Computed values

orthorhombic TiSi [Cmmm] was studied in GGA-PBE, where its enthalpy of formation equals -0.53 eV atom⁻¹. As measured, TiSi (orthorhombic, Pnma) has a formation enthalpy of -39.2 kcal/mol.

Sr2MgMoO6 [I4/m] was studied in GGA-PBE, where its enthalpy of formation equals -2.67 eV atom⁻¹.

Within DFT-LDA, orthorhombic MnIr2Au [Pmm2] (remark: not the ground state; doubtful: it includes the strain energy of another functional's geometry) is found to have an enthalpy of formation of 0.22 eV atom⁻¹.

tetragonal MnFeCo3Ni3 [P-4m2] was studied in WC (remark: doubtful: it includes the strain energy of another functional's geometry), where its enthalpy of formation equals -0.01 eV atom⁻¹.

tetragonal BaPbSn2O6 [P4/mmm] was studied in WC, where its enthalpy of formation equals -1.93 eV atom⁻¹.

tetragonal PtCu2Al3 [P4/mmm] was studied in GGA-PBEsol, where its enthalpy of formation equals -0.46 eV atom⁻¹.

Within GGA-PBE, trigonal Ta3Mo3Al2C4 [P3m1] (remark: doubtful: it includes the strain energy of another functional's geometry) is found to have an enthalpy of formation of -0.42 eV atom⁻¹.

Hg3S2Se [P31m] was studied in PET-OMat-S (machine-learned potential), where its enthalpy of formation equals -0.14 eV atom⁻¹.

Within PET-OMAD-S (machine-learned potential), CdZn4S5 [I-4m2] is found to have an enthalpy of formation of -0.78 eV atom⁻¹.

hexagonal TaNb5P6 [P-6] was studied in r²SCAN, where its enthalpy of formation equals -0.56 eV atom⁻¹.

Within PBE+D3(BJ), Ag2PbSnSe4 [I-4] is found to have an enthalpy of formation of -0.18 eV atom⁻¹.

monoclinic Ir2Au2Ga3Al3 [Pm] was studied in GGA-PBE (remark: doubtful: it includes the strain energy of another functional's geometry), where its enthalpy of formation equals -0.46 eV atom⁻¹.

Within DFT-LDA, orthorhombic FeCoB2 [Pmc21] is found to have an enthalpy of formation of -0.52 eV atom⁻¹.

Within DFT-LDA, Ba2RuTaO6 [Fm-3m] is found to have an enthalpy of formation of -2.92 eV atom⁻¹.

trigonal Ta2NbP3 [P-3m1] was studied in PET-OMat-S (machine-learned potential), where its enthalpy of formation equals -0.47 eV atom⁻¹.

Within GGA-PBEsol, hexagonal Hf4Al3 [P6/mmm] is found to have an enthalpy of formation of -0.40 eV atom⁻¹.